Simulation summary

Crystal  Space group  Case  Functional  Remark  Result
IrCuO4  I41md  -  rev-vdW-DF2  -  DOS near E$_{F}$ (about ±0.4 eV) 0.603 states/eV per atom
Rb$_{3}$CrS$_{4}$  I$\bar{4}$3m  -  r2SCAN  -  DOS near E$_{F}$ (about ±0.2 eV) 0.541 states/eV per atom; spin polarisation of the electronic states near the Fermi level 100 %; largest on-site spin moment 1.177 μB
CdZrO$_{3}$  Pnma  external pressure of 10 GPa  optB88-vdW  -  theoretical bandgap energy 2.90 eV
rhombohedral double perovskite La$_{2}$MnNiO$_{6}$  -  -  PBEsol  -  volume per atom 11.3 Å³ per atom
CuAlTe$_{2}$  I$\bar{4}$2d  biaxially strained by -1.5% in the (001) plane  r2SCAN  -  volume per atom 27.0 Å³ per atom
VCu  P4/mmm  -  r2SCAN  -  volume per atom 12.3 Å³ per atom
ScPt$_{5}$Pb$_{2}$  I4/mmm  -  PET-OMAD-S (machine-learned potential)  without LO-TO splitting  highest phonon wavenumber at q = 0 (without LO–TO splitting) 236 cm^-1
Cd$_{3}$PbS$_{2}$Te$_{2}$  R3m  in the unit cell of Cd$_{3}$HgS$_{2}$Te$_{2}$  HSE06  -  theoretical bandgap energy 1.28 eV
C$_{2}$H$_{6}$Cl$_{5}$SeTa  Cmc2$_{1}$  [001]–[100] shear strain: +3.38%  r2SCAN+D3(BJ)  -  nearest-neighbor distance averaged over all atoms 1.636 angstrom; minimum distance from H to its nearest neighbors 1.085 angstrom; longest center-to-vertex distance in the H coordination polyhedron 1.087 angstrom
Ta$_{2}$WB$_{6}$  R$\bar{3}$m  +1% uniaxial deformation along [11$\bar{2}$0]  r2SCAN  -  volume per atom 9.1 Å³ per atom
BeCdHgSe$_{3}$  P3m1  -  mTASK  -  electron effective mass 0.14 m_0
SmRuGe  P4/nmm  -  PBEsol  -  net spin moment 2.00 μB per atom
TiFeIrZn  F$\bar{4}$3m  ferromagnetic alignment  LDA  -  DOS near E$_{F}$ (about ±0.4 eV) 0.909 states/eV per atom; spin polarisation of the electronic states near the Fermi level -47.64 %; largest on-site spin moment 0.778 μB
Co$_{6}$BSn$_{2}$  P$\bar{6}$2m  -  PET-OMat-S (machine-learned potential)  -  ΔH$_{f}$ 0.06 eV per atom
Ni$_{8}$Zn  I4/mmm  -  MACE-MPA-0 (machine-learned potential)  -  ΔH$_{f}$ -0.05 eV per atom
BaMo2O5  C2/m  -  r2SCAN  -  DOS near E$_{F}$ (about ±0.4 eV) 0.349 states/eV per atom